{"formula": "TaSc2N2(111) surface", "sg": "P4/nmm, no. 129", "xc": "r2SCAN", "work function [eV]": 2.79}